Computed values

Crystal; Symmetry; Method; Calculated band gap [eV]; experiment
Cs2Ba4Ag2Au21; C2/m; r²SCAN+rVV10; 0.00; -
ZnTa2O6; Pbcn; G0W0 with spin-orbit coupling; 5.21; band gap 4.36 eV
Y2S3; R-3m; r²SCAN+D4; 2.68; Y2S3 (monoclinic, P21/m): band gap 2.58 eV
BaCd26S27; Fm-3m; r²SCANh; 1.59; -
SnTe; P213; r²SCAN+rVV10; 1.02; SnTe (NaCl type, Fm-3m): band gap 0.18 eV (at L)
Mg3Rh2Cu2CdSb4; P-4m2; hybrid DFT (HSE06); 0.00; -
Nb6Si2O11; C2/m; hybrid DFT (HSE06); 0.08; -
NaBa4B3N6; Im-3m; hybrid DFT (HSE06); 3.21; -
TiO2; Pmmn; hybrid DFT (HSE06); 4.66; TiO2 (anatase, I41/amd): band gap 3.2 eV (bulk value)
ZnIn3As3Se; R3m; HSE06 with spin-orbit coupling; 0.72; -
Ca3B2N4; Pm-3m; r²SCAN+rVV10; 2.55; -
La4ON3; Pm-3m; DFT (r2SCAN); 0.00; -
Si4O7Te; P-3m1; hybrid DFT (HSE06); 4.52; -
KSi3P3; Pbam; hybrid DFT (HSE06); 2.13; -
Ca2Pt; Fd-3m; r²SCAN+rVV10; 0.00; -
Cs7Zn12InSe16; P1; hybrid DFT (HSE06); 2.49; -